First-principles data

Task: estimate the r2SCAN+U result for tetragonal Ba$_{2}$NiF$_{6}$ (I4/mmm).
Answer: m$_{h}$* (ab plane) 10 m_0 and effective hole mass along the crystallographic c axis 42 m_0

Q: What does r2SCAN+rVV10 give for monoclinic PdTe$_{2}$Se$_{2}$ (C2/m)?
A: The R at λ = 450 nm is 46 %, the R at λ = 550 nm is 50 %, the R at λ = 633 nm is 57 % and the R at λ = 650 nm is 57 %.

Q: What does DFT (r2SCAN) give for tetragonal Cu$_{4}$ScTe$_{4}$ (I$\bar{4}$2m)?
A: The bulk resistivity times mean free path along the axis where the product is largest is 29.0 ×10⁻¹⁶ Ω m².

Task: estimate the r2SCAN+rVV10 shifted to the HSE06 gap result for monoclinic C$_{14}$H$_{16}$O$_{2}$ (P2$_{1}$).
Answer: direct absorption onset at α = 1 μm⁻¹ 5.40 eV, theoretical offset of the absorption onset above the band gap 0.23 eV, direct absorption onset at α = 10 μm⁻¹ 5.66 eV, direct contribution to the absorption coefficient at 589 nm 0.00 per μm and ideal solar conversion efficiency of a 0.5 micron thick PV cell without phonon-assisted absorption 0.0 %